formula	space group	system	method	result
Bi4Se3S3	R3m	-	r²SCAN+rVV10	theoretical band gap 0.6 eV
Y3ThBi4	No. 65	(201) face	r2SCAN meta-GGA	surface energy 0.5 J/m²